r2SCAN+rVV10 gives the cubic TiTc(110)/TiSi2(010) (Fddd) interface a separation work of 4.05 J/m2, a minimum distance across the interface d_min of 2.29 Å and a Φ(TiTc) − Φ(TiSi2) of 0.245 eV. r2SCAN+rVV10 gives P63/mmc NbSe2(0001) on R-3 MgTiO3(0001) (remark: this method failed a lab check: work of separation) a separation work of 0.468 J/m2. r2SCAN+rVV10 predicts that Im-3m Na(100) on Pm-3m ZrIr3(100) has a separation work of 1.80 J/m2, a minimum distance across the interface d_min of 2.80 Å and a Φ(Na) − Φ(ZrIr3) of -2.49 eV. r2SCAN+rVV10 predicts that the cubic SrTiO3(110)/monoclinic ScAl3N4(010) [wurtzite (11-20)] interface has a separation work of 1.94 J/m2, a minimum distance across the interface d_min of 1.75 Å and a dipole potential step across the interface of 0.233 eV. r2SCAN+rVV10 gives Pnma Ca2SiO4(100) on R-3m RbTbSe2(10-11) a separation work of 0.643 J/m2, a minimum distance across the interface d_min of 2.72 Å and a dipole potential step across the interface of -0.129 eV. r2SCAN+rVV10 predicts that the tetragonal In(001)/cubic NiMnSb(100) interface has a separation work of 2.42 J/m2, a minimum distance across the interface d_min of 2.49 Å and a Φ(In) − Φ(NiMnSb) of 0.194 eV. r2SCAN+rVV10 predicts that B-type pentoxide-structured Nb2O5(100) with a Ni(001) overlayer (remark: this method failed a lab check: a work of adhesion's change between two substrates) has an ideal work of separation (W_sep) of 1.47 J/m2, a work of adhesion (limited to the metal's work of cohesion) of 1.47 J/m2 and a Young's contact angle of 120 deg. r2SCAN+rVV10 gives Fm-3m CaS(100) on P4/nmm SrTiN2(001) a separation work of 1.35 J/m2, a minimum distance across the interface d_min of 2.68 Å and a dipole potential step across the interface of 2.05 eV. r2SCAN+rVV10 gives the hexagonal Mg(10-10)/tetragonal GdVO4(110) interface (remark: this method failed a lab check: work of separation) a separation work of 0.992 J/m2. r2SCAN+rVV10 predicts that the cubic Co2MnSi(110)/cubic CoSi2(110) interface, lattice match 2 has a separation work of 4.58 J/m2, a minimum distance across the interface d_min of 2.35 Å and a Φ(Co2MnSi) − Φ(CoSi2) of -0.257 eV. r2SCAN+rVV10 gives N-terminated ε-Fe2N-structured Ta2N(11−21) with an Au(001) overlayer an ideal work of separation (W_sep) of 1.92 J/m2, a work of adhesion (limited to the metal's work of cohesion) of 1.92 J/m2, a Young's contact angle of 67.8 deg and an interface distance d_int of 1.73 Å. r2SCAN+rVV10 predicts that Pnma TlAgTe(100) on Fd-3m C(100) has a separation work of 0.796 J/m2, a minimum distance across the interface d_min of 2.28 Å and a dipole potential step across the interface of -1.59 eV. r2SCAN+rVV10 predicts that the cubic SmRh(110)/tetragonal Cu2CdGeTe4(110) interface (remark: this method failed a lab check: work of separation) has a separation work of 1.90 J/m2. r2SCAN+rVV10 gives the orthorhombic SrNbO3(010)/tetragonal ZrO2(001) interface, lattice match 2 (remark: this method failed a lab check: work of separation) a separation work of 1.39 J/m2. r2SCAN+rVV10 predicts that the cubic Rh(111)/trigonal CaMg2Sb2(0001) interface (remark: this method failed a lab check: work of separation) has a separation work of 2.25 J/m2. r2SCAN+rVV10 gives the orthorhombic Pd3S(111)/rhombohedral PdCoO2(01-12) interface a separation work of 1.81 J/m2, a minimum distance across the interface d_min of 2.04 Å and a Φ(Pd3S) − Φ(PdCoO2) of -0.333 eV. r2SCAN+rVV10 predicts that the orthorhombic IrGe(001)/cubic YAg(100) interface has a separation work of 3.72 J/m2, a minimum distance across the interface d_min of 2.79 Å and a Φ(IrGe) − Φ(YAg) of 1.36 eV. r2SCAN+rVV10 gives the tetragonal Mo2N(001)/cubic LuS(100) interface a separation work of 1.75 J/m2, a minimum distance across the interface d_min of 2.32 Å and a Φ(Mo2N) − Φ(LuS) of 1.37 eV. r2SCAN+rVV10 predicts that the rhombohedral NaHF2(01-12)/tetragonal SnO2(110) interface, lattice match 3 has a separation work of 1.15 J/m2, a minimum distance across the interface d_min of 1.07 Å and a dipole potential step across the interface of -1.05 eV. r2SCAN+rVV10 gives the cubic AgCl(100)/cubic C(100) interface a separation work of 1.64 J/m2 and a minimum distance across the interface d_min of 1.81 Å. r2SCAN+rVV10 gives Al2O3(0001) (corundum type) with an Al(111) overlayer (remark: this method failed a lab check: a work of adhesion's change between two substrates) an ideal work of separation (W_sep) of 0.910 J/m2, a work of adhesion (limited to the metal's work of cohesion) of 0.911 J/m2 and a Young's contact angle of 96.6 deg. When Al on Al2O3 is measured, the work of adhesion is 0.95 J/m² (liquid metal, sessile drop). r2SCAN+rVV10 predicts that the trigonal Ti3O(0001)/cubic CsBr(100) interface (remark: this method failed a lab check: work of separation) has a separation work of 0.901 J/m2. r2SCAN+rVV10 gives the cubic Ta(110)/trigonal CaZn2As2(0001) interface (remark: this method failed a lab check: work of separation) a separation work of 2.37 J/m2. r2SCAN+rVV10 predicts that the hexagonal NbN(10-12)/cubic BaZrO3(100) interface, lattice match 2 (remark: this method failed a lab check: work of separation) has a separation work of 2.78 J/m2. r2SCAN+rVV10 predicts that the tetragonal SrGa4(112)/hexagonal MoTe2(0001) interface (remark: this method failed a lab check: work of separation) has a separation work of 0.502 J/m2. r2SCAN+rVV10 predicts that the tetragonal Zr2Ni(110)/cubic TmTl(110) interface, lattice match 2 has a separation work of 2.54 J/m2, a minimum distance across the interface d_min of 2.94 Å and a Φ(Zr2Ni) − Φ(TmTl) of -0.319 eV. r2SCAN+rVV10 gives the cubic TiW(111) [bcc (111)]/cubic Cu(111) interface a separation work of 3.24 J/m2, a minimum distance across the interface d_min of 2.33 Å and a Φ(TiW) − Φ(Cu) of -1.66 eV. r2SCAN+rVV10 predicts that the cubic Ag(110)/cubic Li2S(110) interface, lattice match 3 (remark: this method failed a lab check: work of separation) has a separation work of 0.956 J/m2. r2SCAN+rVV10 gives the cubic CsF(100)/cubic ZnTe(110) interface, lattice match 2 a separation work of 0.134 J/m2, a minimum distance across the interface d_min of 3.87 Å and a dipole potential step across the interface of -0.0489 eV. r2SCAN+rVV10 predicts that the tetragonal MoO2(100)/hexagonal AlN(11-20) interface (remark: this method failed a lab check: work of separation) has a separation work of 1.97 J/m2. r2SCAN+rVV10 predicts that the tetragonal ZnAl2Se4(100)/cubic ZnSe(100) interface has a separation work of 1.62 J/m2, a minimum distance across the interface d_min of 2.34 Å and a dipole potential step across the interface of -0.397 eV. r2SCAN+rVV10 predicts that the tetragonal CuGaS2(101)/tetragonal InGaP2(100) [zincblende (110)] interface has a separation work of 0.955 J/m2, a minimum distance across the interface d_min of 2.17 Å and a dipole potential step across the interface of 0.189 eV.